| Formula | Symmetry | System | Method | Remark | Result | observed |
|---|---|---|---|---|---|---|
| orthorhombic Mo3ReS8 | Pmm2, orthorhombic | -3% biaxial strain parallel to (010), zero out-of-plane strain | r2SCAN+D3(BJ) | - | density of states within about 0.4 eV of the Fermi energy 0.216 states/eV per atom; strain energy 26.55 meV atom⁻¹; avg. in-plane stress (+ = tension) -8.336 GPa | - |
| monoclinic Li5Ni3As4O16 | Pm, monoclinic | - | PBE+U | - | volume 10.9 Å³/atom | - |
| orthorhombic ordered Sn0.375Si0.125Ge0.5 | Amm2, orthorhombic | +0.8% uniaxial deformation along [001] | DFT-PBEsol | - | density of states within about 0.2 eV of the Fermi energy 0.092 states/eV per atom | - |
| orthorhombic Cr2MoO9 | Cmmm, orthorhombic | - | SevenNet-l3i5 (machine-learned potential) | - | lowest zone-center optical phonon frequency (negative if imaginary) -497.4 cm⁻¹ | - |
| Ga3AlN4 | Cm | +1.2% uniaxial strain along [001] | DFT-PBEsol | - | strain energy 1.426 meV atom⁻¹; uniaxial stress (+ tensile, − compressive) 3.534 GPa | - |
| monoclinic Co2PdNiGe4 | Pm, monoclinic | biaxial ε∥ = -0.75%, (001) plane | DFT-PBEsol | - | density of states within about 0.2 eV of the Fermi energy 0.403 states/eV per atom; strain energy 1.217 meV atom⁻¹; avg. in-plane stress (+ = tension) -1.849 GPa | - |
| cubic Mo2Co | Fm-3m, cubic | P = 6 GPa | SCAN | - | volume 14.9 Å³/atom | - |
| monoclinic CdPbSi2O7 | C2, monoclinic | - | DFT-PBE | - | Pb-site bond length averaged over the 6 nearest neighbours 2.205 angstrom | - |
| Hg4CoO5 | C2/m | - | DFT-r2SCAN | - | maximum local spin moment 2.730 μ_B | - |
| ScAl2GaO6 | R3 | - | SCAN | doubtful: it includes the strain energy of another functional's geometry | ΔHf -3.17 eV atom⁻¹ | - |
| orthorhombic W3Ta3PtAg | Pmmm, orthorhombic | - | LDA (VWN) | - | density of states within about 0.2 eV of the Fermi energy 0.857 states/eV per atom | - |
| tetragonal B2Te5 | I4/m, tetragonal | - | rev-vdW-DF2 | - | elastic tensor component C13 12.83 GPa; elastic tensor component C33 112.8 GPa; elastic tensor component C44 23.51 GPa; ν (Hill average) 0.159; longitudinal sound speed in the polycrystalline material 3.297 km/s; aggregate shear-wave velocity VS 2.099 km/s | - |
| RbCdSb | P4/nmm | +1.2% biaxial strain in the (001) plane | DFT (LDA) | - | volume 32.1 Å³/atom | - |
| trigonal Ga3AlN3P | P3m1, trigonal | - | vdW-DF-C09 | - | volume 13.3 Å³/atom | - |
| tetragonal ordered Ga0.4Al0.6As | I-4m2, tetragonal | biaxial ε∥ = -0.8%, (001) plane | DFT-PBE | - | CBM effective mass 0.08 m_0 | - |
| SrZrO3 | Amm2 | - | HSE06@PBE | - | computed minimum direct energy gap 5.666 eV | - |
| tetragonal ordered HfSn0.5Si0.5O4 | I-4m2, tetragonal | - | r2SCAN+D3(BJ)-ATM | - | volume 11.9 Å³/atom | - |
| tetragonal PbAl2HfO6 | P4/mmm, tetragonal | - | DFT-PBE | - | ΔHf -2.44 eV atom⁻¹ | - |
| rhombohedral bismuth(III) telluride (Bi2Te3) | R-3m, rhombohedral | biaxial ε∥ = +0.75%, (0001) plane | PBE+D3(BJ) | doubtful: the gap is so narrow that the bands may be inverted | hole effective mass mh* harmonically averaged over directions 0.062 m_0 | unstrained Bi2Te3 (R-3m): hole mass = 0.2 m_e (300 K) |
| ordered MoS0.5Se1.5 | - | 2D slab, uniaxial strain of +2% in the sheet plane, transverse to the shortest primitive vector | DFT-PBE | doubtful | conduction band minimum below the vacuum level 4.00 eV | - |
| hexagonal TiCuSn | P6_3mc, hexagonal | [1-100], [11-20] shear strain component = +1.5% | DFT-PBE | - | density of states within about 0.2 eV of the Fermi energy 0.510 states/eV per atom | - |
| hexagonal ordered W0.75Mo0.25Te2 | P-6m2, hexagonal | biaxial ε∥ = -3%, (0001) plane | HSE06@PBE | - | computed bandgap 0.99 eV | - |
| monoclinic Si11C | Pm, monoclinic | +1% biaxial strain parallel to (001), zero out-of-plane strain | Tersoff (force field) | - | strain energy 2.750 meV atom⁻¹; avg. in-plane stress (+ = tension) 2.459 GPa | - |
| β-PdZn | P4/mmm, tetragonal | - | DFT-PBEsol | - | density of states within about 0.2 eV of the Fermi energy 0.210 states/eV per atom; mean Fermi speed 11.51 10⁵ m/s; arithmetic mean of the Voigt and Reuss shear moduli 60.69 GPa; Hill-averaged Young's modulus 162.4 GPa; elastic tensor component C11 256.2 GPa; elastic tensor component C12 103.2 GPa | - |